Ni4PtSr [#187]
functional: DFT (r2SCAN)
formation energy: -0.14 eV/atom

AlB6As7 [#146]
functional: RPA@r²SCAN
formation energy: -0.13 eV/atom

FePdSrP2 [#22]
functional: DFT-PBEsol
formation energy: -0.78 eV/atom

Al3BNP3 [#8]
functional: DFT (r2SCAN)
formation energy: -0.53 eV/atom

Sn2W [#70]
functional: r²SCAN+rVV10
formation energy: 0.22 eV/atom

AlRh2Mn [#123]
functional: RPA@PBEsol
remark: doubtful: it includes the strain energy of another functional's geometry
formation energy: -0.74 eV/atom

calcium disulphide [#164]
functional: DFT (r2SCAN)
remark: doubtful: it includes the strain energy of another functional's geometry
formation energy: -0.78 eV/atom

Cd2Sn2S3Se [#123]
functional: MACE-MPA-0 (machine-learned potential)
formation energy: -0.42 eV/atom

Au8Ag [I4/mmm]
functional: PET-OMat-S (machine-learned potential)
formation energy: -0.02 eV/atom

Zr2FeAl3 [P63/mmc]
functional: MACE-MPA-0 (machine-learned potential)
remark: not the ground state
formation energy: -0.49 eV/atom

MnPt4Cu3 [Pmmm]
functional: MACE-MPA-0 (machine-learned potential)
formation energy: -0.25 eV/atom

LaK2SbTe3S [#6]
functional: DFT (r2SCAN)
formation energy: -1.26 eV/atom